Simulation summary

compound & symmetry & functional & result \\
\hline
TaFe$_3$Ba$_3$Si$_2$O$_{14}$ & P321, no. 150 & r2SCAN+U & bulk modulus 93 GPa \\
SnK$_4$Cl$_6$ & R$\bar{3}$c, no. 167 & r2SCAN+rVV10 & density 2.50 g/cm³; energy above competing phases 22 meV/atom; cohesive energy 3.35 eV/atom \\
Hf6PtAl2 & P-62m & DFT (r2SCAN) & bulk modulus 130 GPa \\
AlHfFe$_2$ & Fm$\bar{3}$m, no. 225 & DFT (r2SCAN) & net moment 0.00 μB/atom \\